| Crystal | System | Method | Remark | Result |
|---|---|---|---|---|
| reaction Ru(Cp)* → Ru(cyclo[CCHCHCHCH])* + H* on Ru(0001) precovered with 3.9 N per nm² | in-plane cell area 1.02 nm² | harmonic transition-state theory on RPBE//rev-vdW-DF2 | the layer rearranges into a higher form than its reference, and a lower one may exist; the search may have missed a lower arrangement of the layer | log10(k$_{1}$/s⁻¹), forward step, T = 200 °C -1.8; log10(k$_{1}$/s⁻¹), forward step, T = 300 °C 0.7; log10(k$_{1}$/s⁻¹), forward step, T = 400 °C 2.4; log10 of the reverse reaction rate per site in s⁻¹ at unit coverages and 300 °C 9.4 |
| Rh(cyclo-CCHCHCHCH)(CH$_{2}$CHCHCH$_{2}$)* → Rh(CH$_{2}$CHCHCH$_{2}$)* + cyclo-CCHCHCHCH* on Rh(211) | - | harmonic transition-state theory on rev-vdW-DF2 | this method missed its lab check on barriers; no saddle, and the path may rise further | log10(k$_{1}$/s⁻¹), forward step, T = 200 °C 7.2; log10(k$_{1}$/s⁻¹), forward step, T = 300 °C 8.2; log10(k$_{1}$/s⁻¹), forward step, T = 400 °C 8.9; log10 of the reverse reaction rate per site in s⁻¹ at unit coverages and 300 °C 6.9 |
| elementary step SiClI$_{2}$* + * → SiI$_{2}$* + Cl* on NiSi$_{2}$(111) with Si termination | - | harmonic transition-state theory on r2SCAN+rVV10//rev-vdW-DF2 | the same calculation in rev-vdW-DF2 missed its lab check on barriers; a reactant or product has no intact minimum | log10(k$_{1}$/s⁻¹), forward step, T = 200 °C 3.8; log10(k$_{1}$/s⁻¹), forward step, T = 300 °C 5.4; log10(k$_{1}$/s⁻¹), forward step, T = 400 °C 6.5 |
| CHCHCHC(ads) → CCHCHC(ads) + H(ads) on the Mo(110) surface | - | harmonic transition-state theory on RPBE//rev-vdW-DF2 | - | log10(k$_{1}$/s⁻¹), forward step, T = 200 °C 7.4; log10(k$_{1}$/s⁻¹), forward step, T = 300 °C 8.4; log10(k$_{1}$/s⁻¹), forward step, T = 400 °C 9.2; log10 of the reverse reaction rate per site in s⁻¹ at unit coverages and 300 °C 4.8 |
| elementary step SiCl2CH2CHCH2* → SiClCH2CHCH2* + Cl* at the Ni/Si-terminated (111) surface of NiSi | - | harmonic transition-state theory on RPBE//rev-vdW-DF2 | - | log10(k$_{1}$/s⁻¹), forward step, T = 200 °C 11.5; log10(k$_{1}$/s⁻¹), forward step, T = 300 °C 11.8; log10(k$_{1}$/s⁻¹), forward step, T = 400 °C 12.0 |
| the reaction CH3CH* → CH3* + CH* on Al/Sc-terminated Al3Sc(111) | - | harmonic transition-state theory on r2SCAN+rVV10//rev-vdW-DF2 | the same calculation in rev-vdW-DF2 missed its lab check on barriers | log10(k$_{1}$/s⁻¹), forward step, T = 200 °C -6.0; log10(k$_{1}$/s⁻¹), forward step, T = 300 °C -2.4; log10(k$_{1}$/s⁻¹), forward step, T = 400 °C 0.1; log10 of the reverse reaction rate per site in s⁻¹ at unit coverages and 300 °C 0.4 |
| elementary step SiBrCl* + * → SiCl* + Br* on Mo$_{3}$Si(110) with Si termination | - | harmonic transition-state theory on RPBE//rev-vdW-DF2 | - | log10(k$_{1}$/s⁻¹), forward step, T = 200 °C 9.7; log10(k$_{1}$/s⁻¹), forward step, T = 300 °C 10.3; log10(k$_{1}$/s⁻¹), forward step, T = 400 °C 10.7; log10 of the reverse reaction rate per site in s⁻¹ at unit coverages and 300 °C 9.1 |
| reaction Ni(acac)2* → Ni(CH3C(O)CC(CH3)O)(acac)* + H* on Al/Ni-terminated NiAl(110) precovered with 7.3 CH3 per nm² | 1.64 nm² cell, acac: acetylacetonate | harmonic transition-state theory on rev-vdW-DF2 | this method missed its lab check on clean surfaces' barriers; may be too fast, as any rise to the separated fragments isn't counted | log10(k$_{1}$/s⁻¹), forward step, T = 200 °C -9.8; log10(k$_{1}$/s⁻¹), forward step, T = 300 °C -6.2; log10(k$_{1}$/s⁻¹), forward step, T = 400 °C -3.6; log₁₀ of the reaction probability per gas-surface collision at 300 °C, without blocking by the layer -17.5 |
| the reaction chain-C6* → CCCC* + C2* on Si-terminated CoSi2(111) | chain-C6: a chain of bare carbon atoms | harmonic transition-state theory on RPBE//rev-vdW-DF2 | the surface itself rearranges | log10(k$_{1}$/s⁻¹), forward step, T = 200 °C 3.3; log10(k$_{1}$/s⁻¹), forward step, T = 300 °C 5.1; log10(k$_{1}$/s⁻¹), forward step, T = 400 °C 6.4; log10 of the reverse reaction rate per site in s⁻¹ at unit coverages and 300 °C 7.0 |
| the reaction Ti(cyclo[CCHCHCHCH])(CH3)2(Cp)* → Ti(CH3)2(Cp)* + cyclo[CCHCHCHCH]* on Si-terminated C54-TiSi2(111) | - | harmonic transition-state theory on optB88-vdW//rev-vdW-DF2 | the same calculation in rev-vdW-DF2 missed its lab check on barriers; the path may rise further; only an estimate, as no saddle converged | log10(k$_{1}$/s⁻¹), forward step, T = 200 °C 3.7; log10(k$_{1}$/s⁻¹), forward step, T = 300 °C 5.3; log10(k$_{1}$/s⁻¹), forward step, T = 400 °C 6.4 |
| reaction NH* → H* + N* on N-terminated ε-TaN(10-11) | - | harmonic transition-state theory on r2SCAN+rVV10//rev-vdW-DF2 | the same calculation in rev-vdW-DF2 missed its lab check on barriers | log10(k$_{1}$/s⁻¹), forward step, T = 200 °C -3.1; log10(k$_{1}$/s⁻¹), forward step, T = 300 °C -0.3; log10(k$_{1}$/s⁻¹), forward step, T = 400 °C 1.6; log10 of the reverse reaction rate per site in s⁻¹ at unit coverages and 300 °C -1.3 |
| the reaction SiH3SiHSiH3* → SiH3SiH* + SiH3* on Mo/Si-terminated tetragonal MoSi2(110) | - | harmonic transition-state theory on optB88-vdW//rev-vdW-DF2 | the same calculation in rev-vdW-DF2 missed its lab check on barriers; an adsorbate has partly split | log10(k$_{1}$/s⁻¹), forward step, T = 200 °C 8.1; log10(k$_{1}$/s⁻¹), forward step, T = 300 °C 9.0; log10(k$_{1}$/s⁻¹), forward step, T = 400 °C 9.6 |
| reaction SiBr3I* → SiBr2I* + Br* on Si-terminated ZrSi2(021) (axes c < a < b) | - | harmonic transition-state theory on optB88-vdW//rev-vdW-DF2 | the same calculation in rev-vdW-DF2 missed its lab check on barriers; the path may rise further; only an estimate, as no saddle converged | log10(k$_{1}$/s⁻¹), forward step, T = 200 °C 11.9; log10(k$_{1}$/s⁻¹), forward step, T = 300 °C 11.9; log10(k$_{1}$/s⁻¹), forward step, T = 400 °C 12.0; log10 of the reverse reaction rate per site in s⁻¹ at unit coverages and 300 °C -2.1; log10 γ at 300 °C, γ = reaction probability per gas-surface collision 0.0 |
| the reaction Ir(EtCp)(cod)* + O* → Ir(cod)* + cyclo[C(CH2CH3)(O)CHCHCHCH]* on Ir(111) | cod: 1,5-cyclooctadiene | harmonic transition-state theory on optB88-vdW//rev-vdW-DF2 | the same calculation in rev-vdW-DF2 missed its lab check on barriers; DFT didn't follow the whole path | log10 of the forward rate constant in s⁻¹ at 200 °C, per site at unit coverages 6.9; log10 of the forward rate constant in s⁻¹ at 300 °C, per site at unit coverages 7.8; log10 of the forward rate constant in s⁻¹ at 400 °C, per site at unit coverages 8.5; log10 of the reverse reaction rate per site in s⁻¹ at unit coverages and 300 °C -11.7 |
| bond scission in cyclo[C(CH$_{2}$CH$_{3}$)(SiH$_{2}$)CHCHCHCH]* giving (EtCp)* and SiH$_{2}$* on the Ni-terminated (100) facet of δ-Ni$_{2}$Si (cell edges b < a < c) | - | harmonic transition-state theory on optB88-vdW//rev-vdW-DF2 | the same calculation in rev-vdW-DF2 missed its lab check on barriers | log10(k$_{1}$/s⁻¹), forward step, T = 200 °C 3.1; log10(k$_{1}$/s⁻¹), forward step, T = 300 °C 5.0; log10(k$_{1}$/s⁻¹), forward step, T = 400 °C 6.3; log10 of the reverse reaction rate per site in s⁻¹ at unit coverages and 300 °C 2.4 |
| the reaction SiH2I2* → SiHI2* + H* on Si-terminated tetragonal WSi2(112) | - | harmonic transition-state theory on optB88-vdW//rev-vdW-DF2 | the same calculation in rev-vdW-DF2 missed its lab check on barriers | log10(k$_{1}$/s⁻¹), forward step, T = 200 °C 10.7; log10(k$_{1}$/s⁻¹), forward step, T = 300 °C 11.0; log10(k$_{1}$/s⁻¹), forward step, T = 400 °C 11.3; log10 of the reverse reaction rate per site in s⁻¹ at unit coverages and 300 °C -0.2; log10 γ at 300 °C, γ = reaction probability per gas-surface collision -0.3 |